First-principles data

trigonal Cd3BeO4 (space group P3m1) by DFT-PBE (remark: doubtful: it includes the strain energy of another functional's geometry) → E_form -1.23 eV atom⁻¹
cubic Cu2MgO4 (space group Fd-3m) by DFT (LDA) (remark: doubtful) → E_form -1.17 eV atom⁻¹
hexagonal RuWN2 (space group P6_3/mmc) by PET-MAD-S 1.6 (machine-learned potential) → E_form 0.03 eV atom⁻¹
rhombohedral AgNi (space group R-3m) by DFT-PBE → E_form 0.27 eV atom⁻¹
NbReS3Se (space group P3m1) by PBE+D3(BJ) → E_form -0.72 eV atom⁻¹
BaAl2HfO6 (space group P4/mmm) by DFT-r2SCAN → E_form -3.13 eV atom⁻¹
tetragonal La2PN (space group P4/mmm) by DFT-PBE → E_form -1.19 eV atom⁻¹
CdHgSTe (space group R3m) by DFT-r2SCAN → E_form -0.38 eV atom⁻¹
SbGa3P3As (space group Cm) by optB88-vdW → E_form -0.11 eV atom⁻¹
δ-H3AlO3 by LAK (remark: doubtful: it includes the strain energy of another functional's geometry) → E_form -1.93 eV atom⁻¹ [experiment: H3AlO3 (phase not stated): formation enthalpy -306.2 kcal/mol]
monoclinic Nb6CN5 (space group P2/m) by revPBE → E_form -0.99 eV atom⁻¹
NaTl-type CdLi (space group Fd-3m) by DFT-PBE → E_form -0.26 eV atom⁻¹
hexagonal Ge3Sb4 (space group P6_3/m) by DFT-PBE → E_form 0.24 eV atom⁻¹
ZnCo6P4 (space group P-6m2) by PET-OMat-S (machine-learned potential) → E_form -0.54 eV atom⁻¹
AuBe (space group Pm-3m) by PET-OMat-S (machine-learned potential) → E_form -0.14 eV atom⁻¹
CsLiTa2O6 (space group Amm2) by DFT-r2SCAN (remark: doubtful: it includes the strain energy of another functional's geometry) → E_form -2.75 eV atom⁻¹
Zr2S3Se (space group Imm2) by DFT-PBEsol → E_form -1.53 eV atom⁻¹
tetragonal Th2Si (space group I4/mcm) by DFT-PBEsol → E_form -0.55 eV atom⁻¹
Li4CaCdSn2 (space group R-3m) by DFT-PBEsol (remark: doubtful: it includes the strain energy of another functional's geometry) → E_form -0.41 eV atom⁻¹
monoclinic CuC2N2Te2 (space group C2/m) by DFT (LDA) → E_form 0.50 eV atom⁻¹
tetragonal NbTiO4 (space group I-4m2) by DFT-r2SCAN → E_form -3.02 eV atom⁻¹
HgC2Se2 (space group Pc) by revTPSS (remark: doubtful: it includes the strain energy of another functional's geometry) → E_form 0.55 eV atom⁻¹
trigonal BiSnBr (space group P3m1) by DFT (LDA) → E_form -0.24 eV atom⁻¹
monoclinic RhRu3Mo2W2 (space group Pm) by PET-OMat-S (machine-learned potential) → E_form 0.04 eV atom⁻¹